DFT results

At the r²SCAN+rVV10 level, one H atom on free-standing monolayer 1H-WS<sub>2</sub> with two S vacancies, one in each face and as close as they can be (remark: r2SCAN+rVV10 missed the one such barrier measured) shows an energy of the penetration transition state with respect to the isolated atom of -1.95 eV, an energy at the penetration saddle point, ½ H<sub>2</sub> reference of 0.38 eV and a TS energy for passing through the layer relative to the pristine-layer adatom of -1.49 eV.
At the rev-vdW-DF2 on r²SCAN+rVV10 geometries level, one S atom on free-standing monolayer h-BN with a four-atom hole (one B and its three neighbours) (remark: r2SCAN+rVV10 missed the one such barrier measured; bonds of the sheet break open; partly strain, at r2SCAN+rVV10's lattice constant) shows an energy of the penetration transition state with respect to the isolated atom of -4.81 eV and a TS energy for passing through the layer relative to the pristine-layer adatom of -3.83 eV.